Calculated properties

| compound | space group | case | measured | functional | remark | result |
|---|---|---|---|---|---|---|
| Ag2ZnSnS4 | I-42m | - | Ag2ZnSnS4 (pirquitasite, I-4): density 4.822 g/cm³ (calculated from X-ray cell, X-ray diffraction) | hybrid DFT (HSE06) | - | theoretical direct band gap 1.40 eV; density 4.72 g/cm^3; energy relative to the most stable decomposition products 19 meV atom⁻¹ |
| Ba<sub>2</sub>WO<sub>5</sub> | #99 | (101) slab | - | DFT (r2SCAN) | perhaps lowered by a distortion | surface energy σ 0.52 J/m^2 |
| Tl<sub>2</sub>CuCdScTe<sub>4</sub> | #8 | - | - | DFT (r2SCAN) | - | atomic volume 30.6 Å³/atom |
| MgZnO2 | Pmc21 | temperature: 300 | - | DFT (r2SCAN) | - | lattice thermal conductivity along [001] at 300 K obtained by solving the BTE with r2SCAN force constants 32.61 W/m-K |